Compound	Theory	Remark	Result
tetragonal CoGa3(100) with a MoSi2-type TaNi2(001) overlayer	r2SCAN+rVV10	-	work of separation W_sep 3.86 J/m²; closest atomic contact across the interface 2.36 angstrom
hexagonal C(0001) with a cubic Ni3Ge(111) overlayer	r2SCAN+rVV10	-	work of separation W_sep 0.48 J/m²; closest atomic contact across the interface 3.31 angstrom; Φ(Ni3Ge) − Φ(C) 0.79 eV
Pd(001)/HfSiO4(100) (zircon type) stack	r2SCAN+rVV10	this method failed a lab check: a work of adhesion's change between two substrates	work of separation W_sep 1.10 J/m²; work of adhesion (capped at twice the metal surface energy) 1.10 J/m²; equilibrium contact angle 118 °
cubic ZnGa2O4(100) with a rhombohedral CuGaO2(01-12) overlayer	r2SCAN+rVV10	-	work of separation W_sep 1.60 J/m²; closest atomic contact across the interface 1.91 angstrom; interfacial dipole energy -0.24 eV
zinc-blende BeTe(111)B with a monoclinic PbTi3O7(001) overlayer	r2SCAN+rVV10	-	work of separation W_sep 1.40 J/m²; closest atomic contact across the interface 1.64 angstrom; interfacial dipole energy -1.34 eV
Pmn21 Ag3PSe4(010) on I-42d CuGaSe2(101)	r2SCAN+rVV10	-	work of separation W_sep 0.26 J/m²; closest atomic contact across the interface 2.30 angstrom; interfacial dipole energy -0.29 eV
cubic InAs(110) with a rhombohedral KPrTe2(10-11) overlayer	r2SCAN+rVV10	-	work of separation W_sep 0.37 J/m²; closest atomic contact across the interface 2.88 angstrom; interfacial dipole energy -0.92 eV
Fm-3m ThSe(100) on Pna21 CdP2(100)	r2SCAN+rVV10	this method failed a lab check: work of separation	work of separation W_sep 0.77 J/m²